According to r²SCAN, Sn2Ge7Si3 [No. 156] (shear strain of +4.5% between the [1-100] and [11-20] directions) has a lowest optical phonon at the zone centre (negative if imaginary) of 37.75 cm⁻¹. At the r²SCAN level, ordered Ga0.8Al0.2As0.6Sb0.4 [No. 160] (+2.4% biaxial (10-10) strain at constant perpendicular cell length) shows a mean distance to the nearest neighbour of 2.539 Å, a shortest distance from Sb to its first shell of neighbours of 2.613 Å and a longest distance from Sb to its first shell of neighbours of 2.715 Å. According to PET-OMAD-S (machine-learned potential), wurtzite zinc selenide [No. 186] has an energy relative to the zinc blende structure of 3.28 meV/atom. At the r²SCAN level, Ag3NbS4 [I-43m] shows a formation energy of -0.45 eV per atom.